Calculated properties

* SrTiO3 (perovskite, 4 f.u. cell, 1 Ba in place of Sr), (111) film at +2% biaxial strain, space group Pm, pseudocubic axes a ≤ b ≤ c, single domain at 0 K and fixed strain: DFT (PBEsol) (remark: the same calculation in r2SCAN+rVV10 missed its lab check; for one orientation of the dopants; the cell is polar, so this may be a frozen ferroelectric's response; omits the quantum motion that keeps real SrTiO3 non-polar) smallest eigenvalue of the static dielectric tensor 44.8, intermediate principal static dielectric constant 73.2, static dielectric constant ε_s (largest principal component) 129
* BaTiO3 perovskite with 2 H_i and 1 V_Ba per 8 f.u., lowest arrangement found, stress-free, space group P1, pseudocubic axes a ≤ b ≤ c, single domain at 0 K and fixed strain: DFT (PBEsol) (remark: the same calculation in r2SCAN+rVV10 missed its lab check; the cell is polar, so this may be a frozen ferroelectric's response) smallest eigenvalue of the static dielectric tensor 26.9, intermediate principal static dielectric constant 35.7, static dielectric constant ε_s (largest principal component) 106
* rutile TiO2/GeO2 (110) superlattice, 3 and 1 cation planes in turn, stress-free, space group Pmmm, the ideal rutile cell's axes a ≤ b, single domain at 0 K and fixed strain: DFT (PBEsol) (remark: the same calculation in r2SCAN+rVV10 missed its lab check; undoped rutile TiO2 comes out much too soft) smallest eigenvalue of the static dielectric tensor 56.6, intermediate principal static dielectric constant 128, static dielectric constant ε_s (largest principal component) 760
* rutile-type TiO2 with 1 Sc and 1 Sb substituted on the Ti sublattice per 8-formula-unit cell, lowest arrangement found, stress-free, space group C2/m, the ideal rutile cell's axes a ≤ b, single domain at 0 K and fixed strain: DFT (PBEsol) (remark: the same calculation in r2SCAN+rVV10 missed its lab check; undoped rutile TiO2 comes out much too soft) smallest eigenvalue of the static dielectric tensor 43.9, intermediate principal static dielectric constant 105, static dielectric constant ε_s (largest principal component) 264
* Ruddlesden-Popper Sr4Ti3O10, (001) film at +3% biaxial strain, space group Aea2, the ideal Ruddlesden-Popper cell's axes a ≤ b, single domain at 0 K and fixed strain: DFT (LDA) (remark: the same calculation in r2SCAN+rVV10 missed its lab check; the Ruddlesden-Popper cell can't hold tilts that may lower it; the cell is polar, so this may be a frozen ferroelectric's response) smallest eigenvalue of the static dielectric tensor 25.3, intermediate principal static dielectric constant 45.2, static dielectric constant ε_s (largest principal component) 68.2
* perovskite BaZrO3, (110) film at +2% biaxial strain, space group Ibam, pseudocubic axes a ≤ b, single domain at 0 K and fixed strain: r2SCAN+rVV10 with PBEsol's Born charges and ε∞ (remark: not checked against measurements) smallest eigenvalue of the static dielectric tensor 45.2, intermediate principal static dielectric constant 63.0, static dielectric constant ε_s (largest principal component) 89.0
* anatase (TiO2)_8 containing 1 substitutional Sn at Ti positions, (001) film at +2% biaxial strain, space group P2, the ideal anatase cell's axes a ≤ b, single domain at 0 K and fixed strain: r2SCAN+rVV10 with PBEsol's Born charges and ε∞ (remark: this method missed its lab check; functionals disagree on whether it's polar) smallest eigenvalue of the static dielectric tensor 25.0, intermediate principal static dielectric constant 114, static dielectric constant ε_s (largest principal component) 119
* rs-MgO (16-f.u. supercell, 4 Mg replaced with Be), one quasi-random cell, (111) film clamped to the lattice of VN, space group P1, pseudocubic axes a ≤ b ≤ c, single domain at 0 K and fixed strain: r2SCAN+rVV10 with PBEsol's Born charges and ε∞ (remark: this method missed its lab check; for one orientation of the dopants; r2SCAN+rVV10 misses the rise in permittivity seen in real (Be,Mg)O films) smallest eigenvalue of the static dielectric tensor 8.46, intermediate principal static dielectric constant 9.98, static dielectric constant ε_s (largest principal component) 10.2